Formula	Symmetry	Method	Result
Na$_2$InPuTe$_4$	P2/m	r²SCAN+rVV10	minimum indium–tellurium bond distance d$_{min}$ 3.01 angstrom; minimum plutonium–tellurium bond distance d$_{min}$ 3.11 angstrom; minimum sodium–tellurium bond distance d$_{min}$ 3.18 angstrom
Ca$_2$MoO$_4$F	C2/m	r²SCAN+U	minimum molybdenum–oxygen bond distance d$_{min}$ 1.86 angstrom; minimum calcium–fluorine bond distance d$_{min}$ 2.32 angstrom
ZnNi$_2$WO$_6$	R3	r²SCAN+U	minimum tungsten–oxygen bond distance d$_{min}$ 1.84 angstrom; minimum zinc–oxygen bond distance d$_{min}$ 1.95 angstrom; minimum nickel–oxygen bond distance d$_{min}$ 2.02 angstrom
Cs$_2$Rb$_3$AuP$_2$	P6$_3$/mmc	r²SCAN+rVV10	minimum gold–phosphorus bond distance d$_{min}$ 2.39 angstrom; minimum rubidium–gold bond distance d$_{min}$ 3.40 angstrom; minimum rubidium–phosphorus bond distance d$_{min}$ 3.43 angstrom; minimum cesium–phosphorus bond distance d$_{min}$ 3.52 angstrom
C11H9N5O8	Cc	r²SCAN+rVV10	d$_{NN}$(C–C) 1.37 angstrom
NdZnSbO	P4/nmm	r2SCAN	minimum neodymium–oxygen bond distance d$_{min}$ 2.37 angstrom; minimum zinc–antimony bond distance d$_{min}$ 2.71 angstrom
Ba5GaSi2	I4/mcm	r2SCAN	d$_{NN}$(Si–Si) 2.45 angstrom; minimum barium–silicon bond distance d$_{min}$ 3.43 angstrom; minimum barium–gallium bond distance d$_{min}$ 3.69 angstrom
BaNb$_3$O$_7$N	Cm	r2SCAN	minimum niobium–oxygen bond distance d$_{min}$ 1.79 angstrom; minimum niobium–nitrogen bond distance d$_{min}$ 1.91 angstrom; minimum barium–oxygen bond distance d$_{min}$ 2.67 angstrom